Formula & System & Theory & Remark & Bond-stretching force constant k between As and its nearest Ga neighbor [eV/Å²] & Radial force constant k$_{r}$ between As and each of the 2nd to 4th closest neighbouring Ga atoms [eV/Å²] \\
\hline
gallium nitride GaN & arsenic substitutional on nitrogen, charge +1, 1 unpaired electron & GGA-PBEsol & rough, as its electronic state depends on the k-points; sensitive to a small gap between the defect's levels & 11.7 & 10.2 \\